First-principles data

## bond-breaking step that turns adsorbed CH₃CHCH into adsorbed CH₃CCH plus hydrogen adatom on Al/Co-terminated CoAl(110)
r2SCAN+rVV10//rev-vdW-DF2 results
remark: the same calculation in rev-vdW-DF2 missed its lab check; the slab's lower magnetic state isn't used
activation barrier from the adsorbed reactant: 0.54 eV

## free-standing α-Al₂O₃(011̄2) thin film (corundum, R3̄c, 5 cation layers), orientation given in the axes of a 4.8 × 4.8 × 13.0 Å cell, both faces clean
r2SCAN+rVV10 results
remark: not checked against measurements
mean cation Bader charge in cation layer 1 (counted from the face with the higher vacuum level): 2.48 e
mean cation Bader charge in cation layer 2 (counted from the face with the higher vacuum level): 2.52 e
mean cation Bader charge in cation layer 3 (counted from the face with the higher vacuum level): 2.52 e
mean cation Bader charge in cation layer 4 (counted from the face with the higher vacuum level): 2.51 e
mean cation Bader charge in cation layer 5 (counted from the face with the higher vacuum level): 2.50 e

## wurtzite AlN with Mg on 8.33% of the cation sites and Hf on 8.33% of the cation sites, (0001) film at -3% biaxial strain, one quasi-random Al40Mg4Hf4N48 cell
PBEsol results
remark: the same calculation in r2SCAN+rVV10 missed its lab check
electromechanical coupling kt²: 5.1 %

## wurtzite Al0.75Sc0.25N with La on 8.33% of the cation sites, (0001) film at -2% biaxial strain, one quasi-random Al32Sc12La4N48 cell
LDA results
remark: not checked against measurements
static permittivity perpendicular to c (at fixed strain): 11.24
static permittivity along c (at fixed strain): 14.64

## amorphous-like RuO₂ layer on Ru(0001) with 3.8 surface OH per nm² (modelling Ru's native oxide), reaction O-H* + Ru(tmm)(CO)3 → O-Ru(CO)3(tmm·H)* (Ru(tmm)(CO)3 = tricarbonyl(trimethylenemethane)ruthenium) at a full inhibitor layer of (dimethylamino)trimethylsilane (bound by SiMe3(NMe2) + H* → SiC3H9* + C2H7N; 2.5 per nm²), less one molecule per cell,, in-plane cell area 1.57 nm², pressure of the gas 10 Pa
transition-state theory on optB88-vdW//r2SCAN+rVV10 results
remark: not checked against measurements; its electronic state is in doubt; one patch of a glass that a learned potential made; other bonds change too; the product can fall back, so it assumes a further step that takes 1 s; with estimated vibrations
log10 of the net rate per site in s⁻¹, ignoring competing reactions (150 °C): -12.3
log10 of the net rate per site in s⁻¹, ignoring competing reactions (250 °C): -12.7
log10 of the net rate per site in s⁻¹, ignoring competing reactions (350 °C): -12.9

## a-LaAlO₃, reaction La-O + HF → La-F + H-O of one molecule with one La-O bond, arithmetic mean across 3 typical bonds
PBE0-D3(BJ) on r2SCAN+rVV10 geometries results
remark: the same calculation in r2SCAN+rVV10 missed its lab check on reaction energies; a learned potential made the glass; the search is unsure in glasses with a metal; many such bonds gave no path
reaction energy (from the free gas and the empty glass, negative if favourable): -0.86 eV

## pseudomorphic V on Pt(100)
PBEsol results
remark: the same calculation in r2SCAN+rVV10 missed its lab check on wetting; a layer relaxed to another structure in this method
energy per atom to add monolayer 2 from the unstrained bulk metal: -0.20 eV
energy per atom to add monolayer 3 from the unstrained bulk metal: 0.01 eV

## c-silicon, substitutional aluminum impurity complexed with a substitutional boron impurity, lowest-energy configuration for each charge state
HSE06 results
relaxation volume (charge 0): -10.5 Å³
slope of the formation energy with tensile biaxial strain in the (001) plane (charge 0): 81 meV/%
slope of the formation energy with tensile strain under uniaxial stress along [110] (charge 0, minimum over orientations): 0 meV/%
slope of the formation energy with tensile strain under uniaxial stress along [110] (charge 0, maximum over orientations): 76 meV/%

## the reaction Mo(CH2CHCH2)Cp(CO)2(g) + 3 CH3CH(CH3)OH(g) → Mo(s) + 3 CH3C(CH3)O(g) + 8/3 CH3CHCH2(g) + 2 CO(g)
RPBE//rev-vdW-DF2 results
remark: this method missed its lab check, putting depositions too far uphill
electronic reaction energy: 1.59 eV
reaction free energy with each gas at 1 bar (200 °C): -2.02 eV
reaction free energy with each gas at 1 bar (300 °C): -2.69 eV
reaction free energy with each gas at 1 bar (400 °C): -3.36 eV

## α-AlF3(01-12) with one added AlF3 unit, reaction AlH2* + F* → AlH2F(g) at the added Al atom (originally bonded to 5 F), 1.92 nm² cell
rev-vdW-DF2//r2SCAN+rVV10 results
remark: not checked against measurements; a state may be metastable
desorption energy of the etch product: 2.40 eV

## aqueous cleavage of the Ge-F bond of Ge(OH)3-F by H2O2 (keeping its O-O bond), 3 added explicit waters, c(etchant) = 1 mol/L, along the associative path
LC-ωPBE-D3(BJ)/SMD//B3LYP-D4 results
remark: this method missed its lab check
Gibbs energy of the reactant complex relative to the separated reactants (25 °C): 20.9 kJ/mol
Gibbs energy of the first transition state relative to the separated reactants (Ge-O forms, 25 °C): 38.4 kJ/mol
Gibbs energy of the first intermediate relative to the separated reactants (adduct, 25 °C): 28.9 kJ/mol
Gibbs energy of the second intermediate relative to the separated reactants (adduct, 25 °C): 30.8 kJ/mol
Gibbs energy of the third transition state relative to the separated reactants (Ge-F breaks and 2 H transfers, 25 °C): 55.1 kJ/mol
Gibbs energy of the product complex relative to the separated reactants (25 °C): 39.6 kJ/mol

## gas-phase reaction MoHCl4 → MoCl3 + HCl
ωB97M-V//PBE0-D3(BJ) results
remark: not checked against measurements; unsure, as CCSD(T) disagrees; spin-contaminated; the products need a change of spin
activation enthalpy at 298 K (one step): 82.2 kJ/mol
Gibbs energy of activation at 298 K and 1 bar (one step): 76 kJ/mol
Gibbs energy of activation at 500 K and 1 bar (one step): 73 kJ/mol
Gibbs energy of activation at 700 K and 1 bar (one step): 70 kJ/mol

## amorphous SiO₂ with 4.1 OH/nm², reaction O-H* + Mo(NtBu)2(NMe2)2 → O-Mo(NtBu)2(NMe2)* + HNMe2 (Mo(NtBu)2(NMe2)2 = bis(tert-butylimido)bis(dimethylamido)molybdenum) at a full inhibitor layer of acetic acid (bound by AcOH + OH* → C2H3O2* + H2O; 3.4 per nm²), less one molecule per cell,, simulation cell cross-section 1.45 nm²
optB88-vdW//r2SCAN+rVV10 results
remark: not checked against measurements; one patch of a glass that a learned potential made; the separated products may be too high; the slab has a lower form
reaction energy (from the separated reactants to the separated products): -1.17 eV

## fivefold site on the (100) surface of ScF₃, reaction Sc* + 3 F* + 2 HCOOH(g) → Sc vacancy + ScF(HCOO)2(g) + 2 HF(g) at a top Sc atom (originally bonded to 5 F), 1.62 nm^2 surface supercell
ωB97M-V//r2SCAN+rVV10 results
remark: r2SCAN+rVV10 missed its lab check on which materials etch; the vacancy's form may be peculiar to r2SCAN+rVV10
overall reaction energy per atom removed: 4.98 eV

## gaseous PH(NH2), name: amidohydridophosphorus
r2SCAN-D4//ωB97X-D3(BJ) results
remark: not checked against measurements; a structure keeps a stray imaginary mode
vertical ionization energy: 7.62 eV
adiabatic ionization energy: 7.56 eV
adiabatic electron affinity: 0.42 eV

## breaking of the germanium-germanium bond in Ge(OH)₃-GeH₃ (a molecular model of germanium) by the HF₂⁻ ion in water, 3 added explicit waters, c(etchant) = 1 mol/L, along the associative path
PBE0-D3(BJ)/SMD//B3LYP-D4 results
remark: this method missed its lab check
Gibbs energy of the product complex relative to the separated reactants (25 °C): 9.6 kJ/mol